{"compound": "cubic Ru-Al compound RuAl", "space_group": "Pm-3m", "system": "step edge parallel to [1-10] between (110) terraces, unreconstructed single-layer step, vicinal (5 5 -1) surface, terrace width 14.9 Å, second most stable edge termination in PBEsol at mid-range chemical potentials, lowest-coordinated atom Ru (CN 7), deficit of 0.5 Al atoms per period relative to bulk and terraces", "method": "LDA on rescaled PBEsol geometries", "remark": "rough, as it depends on the slab's thickness; such dipoles came out smaller than the few measured ones", "step dipole moment per repeat unit (positive when it reduces the work function) [D]": -0.026}
{"compound": "molybdenum silicide (MoSi2)", "system": "step edge parallel to [1-11] between (110) terraces, C11b structure, unreconstructed, one layer high, from the vicinal (4 3 -1) surface with terraces 13.7 Å wide, lowest-energy edge termination in PBEsol at midway chemical potentials, whose least coordinated atom is Si with 5 neighbours, stoichiometric", "method": "LDA on rescaled PBEsol geometries", "remark": "such dipoles came out smaller than the few measured ones", "step dipole moment per repeat unit (positive when it reduces the work function) [D]": -0.128}
{"compound": "Ir", "space_group": "Fm-3m", "system": "B step (close-packed, with a triangular microfacet) on the (111) surface, unreconstructed, one layer high, from the vicinal (331) surface with terraces 5.5 Å wide", "method": "r2SCAN+rVV10 on rescaled PBEsol geometries", "remark": "such dipoles came out smaller than the few measured ones", "step dipole moment per repeat unit (positive when it reduces the work function) [D]": 0.191}
{"compound": "tungsten silicide (WSi2)", "system": "step edge parallel to [001] between (110) terraces, C11b structure, unreconstructed, one layer high, from the vicinal (210) surface with terraces 6.8 Å wide", "method": "r2SCAN+rVV10 on rescaled PBEsol geometries", "remark": "such dipoles came out smaller than the few measured ones", "step dipole moment per repeat unit (positive when it reduces the work function) [D]": -0.681}
{"compound": "cubic Al", "space_group": "Fm-3m", "system": "A-type step on the (111) surface, one atomic layer in height, derived from (557) without reconstruction, steps separated by terraces of width 13.9 Å", "method": "r2SCAN+rVV10 on rescaled PBEsol geometries", "remark": "such dipoles came out smaller than the few measured ones", "step dipole moment per repeat unit (positive when it reduces the work function) [D]": -0.073}
{"compound": "cobalt silicide (CoSi2)", "system": "loosely packed step along the [11-2] direction on the (111) facet, CaF₂ structure, non-reconstructed, from vicinal (375) with monolayer steps separated by 9.4 Å terraces, complete Si–Co–Si sandwich on top, step-edge termination with the third lowest PBEsol energy midway between the Si-rich and Co-rich limits, fewest neighbors on Co (4), 1 fewer Si per edge repeat than bulk and terraces account for", "method": "r2SCAN+rVV10 on rescaled PBEsol geometries", "remark": "such dipoles came out smaller than the few measured ones", "step dipole moment per repeat unit (positive when it reduces the work function) [D]": 0.867}
{"compound": "cubic Mo", "space_group": "Im-3m", "system": "step edge parallel to [1-11] between (110) terraces, one atomic layer in height, derived from (6 5 -1) without reconstruction, steps separated by terraces of width 14.1 Å", "method": "LDA on rescaled PBEsol geometries", "remark": "such dipoles came out smaller than the few measured ones", "step dipole moment per repeat unit (positive when it reduces the work function) [D]": 0.152}
{"compound": "hexagonal Ru", "space_group": "P63/mmc", "system": "step along the [1-210] direction, of the type produced by an offcut toward (10-10), on the (10-11)-oriented surface, (30-32) vicinal slab, no reconstruction, step height 1 layer, terrace width 13.4 Å, short first interlayer spacing on the terrace, second-lowest-energy step-edge termination (PBEsol), minimum coordination number 6 at Ru", "method": "PBEsol", "remark": "such dipoles came out smaller than the few measured ones", "step dipole moment per repeat unit (positive when it reduces the work function) [D]": 0.297}